breakup of surface-bound TiNBr2 into surface-bound TiBr2 and N fragments on (100)-oriented, N/Ti-terminated TiN by harmonic transition-state theory on rev-vdW-DF2 (remark: this method missed its lab check on barriers) -> log10 k_fwd (s⁻¹) at 200 °C -17.5, log10 k_fwd (s⁻¹) at 300 °C -12.2, log10 k_fwd (s⁻¹) at 400 °C -8.5, log10 of the reverse rate coefficient in s⁻¹ per surface site at 300 °C, for unit coverages of the reacting species 11.4
otherwise H-passivated 4H-SiC(000-1) surface with bilayer-high steps, reaction N2(g) → N2* (addition to dangling bonds; one N atom bonds to each site) at an atom of a step's edge and a top atom bonded to it (bare Si and bare C), 2.62 nm² cell by transition-state theory on ωB97M-V//r2SCAN+rVV10 (remark: r2SCAN+rVV10 missed its lab check on barriers) -> decadic logarithm of the rate per available site in 1/s, from the gas phase over the barrier, at 1 Torr and 1100 °C -3.2, decadic logarithm of the rate per available site in 1/s, from the gas phase over the barrier, at 1 Torr and 1350 °C -2.3, decadic logarithm of the rate per available site in 1/s, from the gas phase over the barrier, at 1 Torr and 1600 °C -1.7
amorphous indium-gallium oxide (1:2 In:Ga), O atom (bonded to 1 In and 2 Ga; 2.85 Å from the defect) at an O vacancy (charge +2; the missing O was bonded to 1 In and 2 Ga; nearest metals In at 1.9 Å, Ga at 2.0 Å, Ga at 2.1 Å, In at 3.3 Å and In at 3.4 Å) by DFT (r2SCAN) (remark: not checked against measurements; a learned potential made the glass; includes a lasting rearrangement of the glass; without the cell's charged background, about 0.2 eV higher per unit of positive charge; with the core hole its sign may differ) -> O 1s XPS binding energy shift (initial-state approximation) referenced to the mean of all O sites in the defect-free film -0.56 eV, change in the atom's initial-state O 1s binding energy on introducing the defect 0.22 eV
substitutional molybdenum on an ruthenium site in a-Ru70Ta30, mean over sites by DFT (r2SCAN) (remark: not checked against measurements; a learned potential made the glass) -> formation energy of the substitutional atom, bulk Mo and Ru references 0.35 eV
Si(110) with a single hydrogen atom chemisorbed on each first-layer silicon atom, etch step (*Si)(*SiH)SiF2 + HF(g) + HF(g) → (*SiH)SiF3 + *SiH + HF(g) (HF breaking the Si-Si back bond, with a second HF as the proton's relay; once the site has reacted with 1 HF), 1.25 nm² cell by r2SCAN+rVV10 (remark: its k-points omit Γ, so the gap may be too wide) -> HOMO level of the slab before the etch step (E_vac = 0) -5.50 eV, slab LUMO energy vs. vacuum before the reaction step -3.45 eV, slab HOMO energy vs. vacuum after reaction, with any gas-phase product removed -5.77 eV, position of the slab's lowest empty electronic level after the step and loss of any gaseous product (vacuum level set to zero) -3.66 eV
CH3NCH2 adsorbed on Ni-terminated δ-Ni2Si(100) (axes b < a < c) by detailed balance with unit sticking on RPBE//rev-vdW-DF2 (remark: the same calculation in rev-vdW-DF2 missed its lab check on binding energies) -> log10 of the desorption rate constant in s⁻¹ at 200 °C 8.8, log10 of the desorption rate constant in s⁻¹ at 300 °C 10.0, log10 of the desorption rate constant in s⁻¹ at 400 °C 10.9
InGaZnO4 (P2/m), Ga on Zn's site next to interstitial O, Ga and Zn ordered in rows, charge 0, spin 1/2, about C1 symmetry, nucleus: In with 6 O at 2.15 to 2.23 Å, 3.49 Å from the atom with the most spin by hybrid DFT (HSE06) (remark: this charge is never the stable one; the isotropic part lacks core polarization) -> ¹¹⁵In isotropic hyperfine constant 2.67 MHz, anisotropic ¹¹⁵In hyperfine interaction constant b (A∥ = a + 2b) 0.35 MHz
Be-substituted wurtzite ZnO (4.17% cation-site substitution), stress-free, one quasi-random Zn46Be2O48 cell, single domain by hybrid DFT (HSE06) (remark: the same calculation in r2SCAN+rVV10 missed its lab check) -> piezoelectric modulus d33 9.3 pm/V, piezoelectric modulus d31 -4.6 pm/V, piezoelectric modulus d15 -9.6 pm/V, film piezoelectric modulus d33,f under substrate clamping, along c 5.07 pm/V
isolated neutral Mo–Re diatomic system, lowest electronic state found, the interaction energy over the bare nuclei's repulsion by scalar-relativistic r2SCAN (remark: not checked against measurements; lacks spin-orbit coupling, which matters here) -> screening function of the repulsive pair potential at 1.8 Å -5.38e-05, screening function of the repulsive pair potential at 2 Å -0.000117
rock salt-type AlN:Zn,Hf (12.5% Zn, 12.5% Hf, relative to all cations), stress-free, one quasi-random Al36Zn6Hf6N48 cell by r2SCAN+rVV10 -> effective coordination number of aluminum 5.8, mean bond length around Al 2.045 Å, effective coordination number of hafnium 5.9, mean bond length around Hf 2.141 Å, effective coordination number of zinc 5.8, mean bond length around Zn 2.151 Å
isolated neutral Nb–Cd diatomic system, lowest electronic state found, head-on collision, by centre-of-mass energy by scalar-relativistic r2SCAN (remark: not checked against measurements) -> r_min at 1000 eV 0.694 Å, r_min at 3000 eV 0.4911 Å
bare RuAl(110), surface Ru atom (bonded to 6 Al and 4 Ru, and to C and O of the adsorbate; 0.1 Å above the adsorbate-free surface's top heavy atom) beside intact adsorbed EtCOOH, coverage 1.00 per nm² by PBEsol ΔSCF on r2SCAN+rVV10 geometries (remark: its lab check passed, but had no case like this) -> Ru 3d5/2 core-level shift with respect to the substrate line 0.45 eV
amorphous In-Ga-Zn-O (In:Ga:Zn = 5:1:3), In atom (bonded to 6 O; to 5 O without the defect; 3.76 Å from the defect) at an O vacancy (charge 0; the missing O was bonded to 2 In and 1 Zn; nearest metals In at 1.4 Å, In at 2.1 Å, Zn at 2.2 Å, In at 3.2 Å and Zn at 3.3 Å) by DFT (r2SCAN) (remark: such values missed their lab check, which had only other elements; a learned potential made the glass) -> C_Q(¹¹⁵In) 223 MHz, quadrupole asymmetry parameter η 0.20
an adlayer of AlCl on Al/Ir-terminated IrAl(110), 1.02 nm² cell by optB88-vdW//rev-vdW-DF2 (remark: not checked against measurements) -> average E_ads at 7.8 adsorbates/nm², negative for exothermic adsorption -2.95 eV, average E_ads at 8.8 adsorbates/nm², negative for exothermic adsorption -2.83 eV
a-In-Ga-O (In:Ga = 1:5) containing an H_i defect, mean over sites by r2SCAN + transition-state theory (remark: a learned potential made the glass; not checked against measurements) -> log10 proton-transfer rate constant (s⁻¹) at 100 °C, O–H···O → O···H–O, lowest-barrier hop, q = +1 3.5, log10 proton-transfer rate constant (s⁻¹) at 250 °C, O–H···O → O···H–O, lowest-barrier hop, q = +1 6.2, log10 proton-transfer rate constant (s⁻¹) at 400 °C, O–H···O → O···H–O, lowest-barrier hop, q = +1 7.7
short-circuited W(111)/Hf0.5Zr0.5O2(001)/W(111) capacitor with a polar Pca2_1 film, 8 cation planes thick, ordered alloy, bcc W strained to fit the film, abrupt single-domain model, polarization counted from cubic fluorite by PBEsol on r2SCAN+rVV10 geometries (remark: the same calculation in r2SCAN+rVV10 missed its lab check; the electrode is strained by up to 6.7%; includes any change in the interface's bonding) -> change in electron barrier height on polarisation reversal (pointing away from the electrode minus towards it) -0.58 eV
one Mn atom on suspended single-layer 1H-MoSe2 with two vertically aligned Se vacancies, one per face, where it lands, in a periodic sheet of 79 atoms by HSE06+rVV10 on r2SCAN+rVV10 geometries -> highest occupied eigenvalue aligned to the electrostatic vacuum potential on the atom's side -5.48 eV, energy of the lowest unoccupied state referenced to the atom-side vacuum level -3.92 eV
gas-phase dissociative ionization e⁻ + OtBu → Me2CO + CH3⁺ + 2 e⁻, parent molecule: tert-butoxyl radical by r2SCAN-D4//ωB97X-D3(BJ) (remark: not checked against measurements) -> thermodynamic threshold energy at 0 K 10.21 eV
single Ni atom on freestanding pristine monolayer GaS by rev-vdW-DF2 on r2SCAN+rVV10 geometries (remark: not checked against measurements) -> penetration barrier through the sheet from the most stable site 1.60 eV
amorphous In2O3, In atom (bonded to 5 O at 2.02 to 2.21 Å), defect-free, quenched sample 1 by r2SCAN with semicore states (remark: such values missed their lab check, which had only other elements; a learned potential made the glass) -> C_Q(¹¹⁵In) 211 MHz
monoclinic HfO2(001) on amorphous SiO2, Hf atom (bonded to 6 O at 1.90 to 2.64 Å; 2.5 Å from the defect's centre; 0.8 Å into the monoclinic HfO2 from the interface) at an O vacancy (charge +1; spin moment 1 μB; 2.6 Å into the monoclinic HfO2 from the interface) in a stack by HSE06 ΔSCF (remark: atoms' shifts narrowly missed their lab check; one small model of the interface; the mean of any spin-split line; includes a move of the unpaired electrons, which photoemission may not show; the frozen core made Hf's shifts 21% too large in test molecules) -> ΔBE (Hf 4f, same atom, with defect minus without) 0.08 eV
native copper oxide modeled as Cu2O(100) with 5.6 bridging OH nm⁻², reaction Mo(C6H6)2 → C12H11Mo* + H* (by C-H scission), 1.43 nm² cell, gas at 10 Pa by transition-state theory on r2SCAN+rVV10 (remark: this method missed its lab check on sticking probabilities; a lower path may exist) -> kB T² d ln k/dT for the reaction from the adsorbed state at 250 °C 1.51 eV, log10 A (s⁻¹), reaction from the adsorbed state, 250 °C 13.1, log10(k/s⁻¹) from the adsorbed state at 250 °C -1.4, log10(k_rev/s⁻¹) at 250 °C -2.8
gaseous TaCl3(OMe), name: trichloro(methoxo)tantalum by ωB97M-V//ωB97X-D3(BJ) (remark: spin-contaminated) -> Ta 5d weight in the excess-electron MO of the relaxed anion 71 %, Ta 6s weight in the excess-electron MO of the relaxed anion 26 %, r_rms (added-electron orbital, anion at its optimized geometry) 1.6 Å
La-doped, O-deficient tetragonal HfO2 (P42/nmc) with La on 12.5% of cation sites and compensating vacancies on 3.12% of O sites, clamped to the polar phase's (111) plane at 0% biaxial strain, in its own lowest orientation, one quasi-random Hf28La4O62 cell by r2SCAN+rVV10 (remark: the tetragonal cell is distorted, and is tetragonal only on average; nearer to cubic than to tetragonal) -> cell volume normalized per cation site 34.27 Å³, in-plane film stress, averaged over the two in-plane directions (tensile > 0) -0.3 GPa